r²SCAN+U gives Cu2Mn2Mo3O12 (P212121) a largest atomic moment of 4.20 μB, a magnetisation of 0.00 T and a lead of parallel spins over the best other order of -37.1 meV per magnetic atom.

DFT (r2SCAN) predicts that hexagonal MoVC2 (P63/mmc, no. 194) has a largest atomic moment of 0.63 μB, a magnetisation of 0.00 T, a size of the spin polarisation at Fermi level of 0.00 % and a lead of parallel spins over the best other order of -13 meV per magnetic atom.